Simulation summary

When the aqueous conversion of [Si(C3H2O4)(OH)3]⁻ (trigonal bipyramidal, singlet, ligand bound by 2 carboxyl O) to [Si(C3H2O4)(OH)3]⁻ (tetrahedral, singlet, ligand bound by 1 carboxyl O) (ligand, in any protonation state: malonate) is calculated with LC-ωPBE-D3(BJ)/SMD//B3LYP-D4 with no outer waters (remark: not checked against measurements), the standard Gibbs energy difference (products − reactants) at 25 °C is 5.9 kJ/mol.
We ran r2SCAN-D4/SMD//B3LYP-D4 with no outer waters on the aqueous conversion of [Y(C2H5O7P2)(OH)(H2O)6]⁻ (dodecahedral, singlet, ligand bound by 1 phosphoryl O, protonated at alcohol O and phosphoryl O) to [Y(C2H5O7P2)(OH)(H2O)4]⁻ (dodecahedral, singlet, ligand bound by 3 phosphoryl O, protonated at alcohol O and phosphoryl O) (balanced by liquid water; ligand, in any protonation state: 1-hydroxyethane-1,1-diphosphonate) (remark: not checked against measurements) and found that its standard Gibbs energy difference (products − reactants) at 25 °C is -11.2 kJ/mol.
When the aqueous conversion of [Ta(HCO3)(OH)4(H2O)] (distorted octahedral, singlet, ligand bound by 1 O, protonated at O) to [Ta(CO3)(OH)3(H2O)2] (pentagonal bipyramidal, singlet, ligand bound by 2 O) (balanced by liquid water; ligand, in any protonation state: carbonate) is calculated with ωB97M-V/SMD//B3LYP-D4 with no outer waters (remark: not checked against measurements), the standard Gibbs energy difference (products − reactants) at 25 °C is 3.6 kJ/mol.
We ran PBE0-D3(BJ)/SMD//B3LYP-D4 with no outer waters on the aqueous conversion of [In(CH3N5)(OH)(H2O)4]²⁺ (octahedral, singlet, ligand bound by 1 ring N, protonated at ring N) to [In(CH3N5)(OH)(H2O)5]²⁺ (pentagonal bipyramidal, singlet, ligand bound by 1 ring N, protonated at ring N) (balanced by liquid water; ligand, in any protonation state: 5-aminotetrazolate) (remark: not checked against measurements) and found that its standard Gibbs energy difference (products − reactants) at 25 °C is 27.5 kJ/mol.